First-principles data

Calculations on a Cl atom (bonded to Hf; one of 4 alike) of intact adsorbed HfCl4 on α-cristobalite SiO2(101) slab carrying 4.9 OCH3 per nm² of surface (coverage 0.61 per nm²) with r2SCAN+rVV10 yield a length of the Cl–Hf bond of 2.38 Å and a z coordinate relative to the highest non-hydrogen atom of the slab without adsorbate of 0.0 Å.